First-principles data

formula; symmetry; system; functional; remark; result
rhombohedral Bi6GeTe10; R-3m; vacancy on the tellurium sublattice, site 6c at 0 0 0.18; r2SCAN+rVV10 with HSE06 band edges; further charges may be stable; emission FWHM at 300 K for electron capture in charge state +2 0.22 eV
rhombohedral ordered Mg0.2Cd0.8Te; R3m; tellurium-on-cadmium antisite defect, site 3a at 0 0 0.4; r2SCAN+rVV10 with HSE06 band edges; further charges may be stable; PL FWHM (300 K, hole capture, initial charge -2) 0.34 eV
calcium ferrite-type Sc2SrO4; -; iron at the scandium position, site 4c at 0.07 0.25 0.39; r2SCAN with HSE06 band edges; further charges may be stable; PL FWHM (300 K, hole capture, initial charge -1) 0.63 eV
cassiterite (SnO2); -; palladium at the tin position; r2SCAN with HSE06 band edges; further charges may be stable; emission FWHM at 300 K for electron capture in charge state +1 0.46 eV
monoclinic Y3ONS2; C2/m; vacancy on the sulfur sublattice, site 4i at 0.22 0 0.15; r2SCAN with HSE06 band edges; further charges may be stable; emission FWHM at 300 K for electron capture in charge state +2 0.43 eV
KS2O3; Cc; F on O's site, site 4a at 0.12 0.06 0.44; r2SCAN with HSE06 band edges; -; PL FWHM (300 K, hole capture, initial charge -1) 0.66 eV
monoclinic Tb3ONSe2; C2/m; vacancy on the terbium sublattice, site 4i at 0.19 0 0.68; r2SCAN with HSE06 band edges; -; emission FWHM at 300 K for electron capture in charge state -2 0.47 eV
B-Ta2O5; C2/c; palladium at an interstitial site; HSE06 hybrid DFT; further charges may be stable; PL FWHM (300 K, hole capture, initial charge +1) 0.74 eV
cubic ordered In0.75Al0.25Sb; P-43m; oxygen at the antimony position; r2SCAN+rVV10 with HSE06 band edges; -; PL FWHM (300 K, hole capture, initial charge 0) 0.21 eV
orthorhombic Al2Ga2As2O9; Pbam; germanium at the arsenic position; r2SCAN with HSE06 band edges; -; emission FWHM at 300 K for electron capture in charge state 0 0.77 eV
triclinic Mo2Sr5N7; P-1; carbon at the nitrogen position, site 2i at 0.03 0.55 0.82; r2SCAN with HSE06 band edges; -; PL FWHM (300 K, hole capture, initial charge -1) 0.44 eV
tetragonal Bi2TbO4Br; P4/mmm; tin at the bismuth position; r2SCAN with HSE06 band edges; -; PL FWHM (300 K, hole capture, initial charge -1) 0.53 eV